Simulation summary

According to r2SCAN+rVV10, TiRe(111) (Pm3̄m) grown on BaMg₂As₂(0001) (P3̄m1) (remark: this method failed a lab check: work of separation) has a work of separation W_sep of 2.88 J/m^2.

According to r2SCAN+rVV10, Sr₂ZnN₂(001) (I4/mmm) grown on zinc oxide (112̄0) (P6₃mc) has a work of separation W_sep of 2.14 J/m^2, a smallest cross-interface atomic separation of 2.07 Å and an interfacial dipole of -4.04 eV.

At the r2SCAN+rVV10 level, zirconium silicate (100) (I4₁/amd) grown on thallium indium disulfide (0001) (P6₃/mmc) shows a work of separation W_sep of 0.219 J/m^2, a smallest cross-interface atomic separation of 3.04 Å and an interfacial dipole of 0.0673 eV.

According to r2SCAN+rVV10, R32 Ni3S2(10-11) on I-43d Y2C3(100) has a work of separation W_sep of 2.34 J/m^2, a smallest cross-interface atomic separation of 2.01 Å and a contact potential difference (CPD) of 1.77 eV.

According to r2SCAN+rVV10, P63/m Nb3Se4(10-10) on F-43m AlAs(110) (remark: this method failed a lab check: work of separation) has a work of separation W_sep of 0.941 J/m^2.

At the r2SCAN+rVV10 level, Pmc21 ScAlN2(100) [wurtzite (11-20)] on P63/mmc WSe2(0001) shows a work of separation W_sep of 0.506 J/m^2, a smallest cross-interface atomic separation of 3.08 Å and an interfacial dipole of -0.558 eV.

According to r2SCAN+rVV10, gallium selenide (0001) (P6̄m2) grown on barium peroxide (001) (I4/mmm) has a work of separation W_sep of 0.325 J/m^2, a smallest cross-interface atomic separation of 2.99 Å and an interfacial dipole of 0.246 eV.

At the r2SCAN+rVV10 level, bilayer VPS4 (remark: this method failed a lab check: work of separation) shows an ideal work of separation of 0.250 J/m^2.

At the r2SCAN+rVV10 level, P63/mmc Mg(0001) on P4/mmm TiAl(101) shows a work of separation W_sep of 2.04 J/m^2, a smallest cross-interface atomic separation of 2.71 Å and a contact potential difference (CPD) of -0.539 eV.

At the r2SCAN+rVV10 level, Pnma SrZnO2(101) on C2/c Y2SiO5(10-1) shows a work of separation W_sep of 1.12 J/m^2, a smallest cross-interface atomic separation of 1.94 Å and an interfacial dipole of -2.04 eV.

At the r2SCAN+rVV10 level, Pnma IrSi(010) on Pnma NiSi(001) shows a work of separation W_sep of 3.35 J/m^2, a smallest cross-interface atomic separation of 2.27 Å and a contact potential difference (CPD) of 0.344 eV.

According to r2SCAN+rVV10, F-43m InP(110) on Fm-3m Cs2SnCl6(110) has a work of separation W_sep of 0.356 J/m^2, a smallest cross-interface atomic separation of 2.10 Å and an interfacial dipole of -0.0504 eV.

At the r2SCAN+rVV10 level, bismuth oxyiodide (001) (P4/nmm) grown on tantalum oxynitride (111) (P2₁/c) shows a work of separation W_sep of 0.302 J/m^2, a smallest cross-interface atomic separation of 3.22 Å and an interfacial dipole of -0.325 eV.

At the r2SCAN+rVV10 level, P-3m1 Pr2O2S(0001) on F-43m GaAs(111)A, fit 2 shows a work of separation W_sep of 1.29 J/m^2, a smallest cross-interface atomic separation of 2.01 Å and an interfacial dipole of -1.33 eV.

At the r2SCAN+rVV10 level, lanthanum dihydride (111) (Fm3̄m) grown on KNdTe₂(101̄1) (R3̄m), fit 4 (remark: this method failed a lab check: work of separation) shows a work of separation W_sep of 0.595 J/m^2.

At the r2SCAN+rVV10 level, Hf₅Si₃(0001) (P6₃/mcm) grown on copper(111) (Fm3̄m) shows a work of separation W_sep of 3.42 J/m^2, a smallest cross-interface atomic separation of 2.32 Å and a contact potential difference (CPD) of -1.88 eV.

At the r2SCAN+rVV10 level, copper(100) (Fm3̄m) grown on silver indium telluride (110) (I4̄2d) (remark: this method failed a lab check: work of separation) shows a work of separation W_sep of 1.44 J/m^2.

At the r2SCAN+rVV10 level, zinc oxide (101̄0) (P6₃mc) grown on terbium vanadate (110) (I4₁/amd) shows a work of separation W_sep of 1.01 J/m^2, a smallest cross-interface atomic separation of 1.99 Å and an interfacial dipole of -0.776 eV.

At the r2SCAN+rVV10 level, ZrW₂(100) (Fd3̄m) grown on bismuth telluride (0001) (R3̄m) (remark: this method failed a lab check: work of separation) shows a work of separation W_sep of 2.66 J/m^2.

According to r2SCAN+rVV10, AuZn(100) (Pm3̄m) grown on hafnium silicate (110) (I4₁/amd), fit 2 (remark: this method failed a lab check: work of separation) has a work of separation W_sep of 0.883 J/m^2.

At the r2SCAN+rVV10 level, a rhodium(111) coating on polar orthorhombic hafnia-structured hafnium oxide (110) (remark: this method failed a lab check: a work of adhesion's change between two substrates) shows a work of separation W_sep of 1.86 J/m^2, an adhesion work (no more than twice the surface energy of the metal) of 1.86 J/m^2 and a contact angle θ of 108 degrees.

According to r2SCAN+rVV10, C2/m SrBi2O4(100) on P4/nmm PbBrF(001) has a work of separation W_sep of 0.259 J/m^2, a smallest cross-interface atomic separation of 3.63 Å and an interfacial dipole of -0.0999 eV.

At the r2SCAN+rVV10 level, silver aluminum sulfide (101) (I4̄2d) grown on HfGeTe₄(010) (Cmc2₁) shows a work of separation W_sep of 0.212 J/m^2, a smallest cross-interface atomic separation of 2.81 Å and an interfacial dipole of 0.601 eV.

According to r2SCAN+rVV10, calcium fluoride (111) (Fm3̄m) grown on cadmium bromide (0001) (P6₃mc) [4H polytype], fit 2 has a work of separation W_sep of 0.189 J/m^2, a smallest cross-interface atomic separation of 3.06 Å and an interfacial dipole of 0.143 eV.

According to r2SCAN+rVV10, Fm-3m Au(100) on Pca21 PtGeSe(010) (remark: this method failed a lab check: work of separation) has a work of separation W_sep of 1.36 J/m^2.

At the r2SCAN+rVV10 level, lithium(100) (Im3̄m) grown on platinum manganese (110) (P4/mmm), fit 4 shows a work of separation W_sep of 2.57 J/m^2, a smallest cross-interface atomic separation of 2.59 Å and a contact potential difference (CPD) of -1.54 eV.

At the r2SCAN+rVV10 level, I-43m Li3NbO4(100) on Fm-3m GeTe(100) shows a work of separation W_sep of 0.378 J/m^2, a smallest cross-interface atomic separation of 3.12 Å and an interfacial dipole of 0.0133 eV.

At the r2SCAN+rVV10 level, Fm-3m Co2MnGe(110) on Fm-3m Co2MnSi(110) shows a work of separation W_sep of 5.14 J/m^2, a smallest cross-interface atomic separation of 2.40 Å and a contact potential difference (CPD) of -0.0937 eV.

At the r2SCAN+rVV10 level, yttrium phosphide (100) (Fm3̄m) grown on copper monotelluride (001) (Pmmn) shows a work of separation W_sep of 0.494 J/m^2, a smallest cross-interface atomic separation of 3.27 Å and a contact potential difference (CPD) of -0.646 eV.

At the r2SCAN+rVV10 level, dinickel silicide (101) (Pnma) grown on potassium aurate (011) (Pmmm) (remark: this method failed a lab check: work of separation) shows a work of separation W_sep of 1.99 J/m^2.

According to r2SCAN+rVV10, strontium chloride (111) (Fm3̄m) grown on indium phosphide (111)B (F4̄3m) has a work of separation W_sep of 0.211 J/m^2, a smallest cross-interface atomic separation of 2.68 Å and an interfacial dipole of -1.11 eV.

At the r2SCAN+rVV10 level, F-43m ZnSe(110) on P63mc InN(11-20) shows a work of separation W_sep of 0.840 J/m^2, a smallest cross-interface atomic separation of 1.94 Å and an interfacial dipole of 0.649 eV.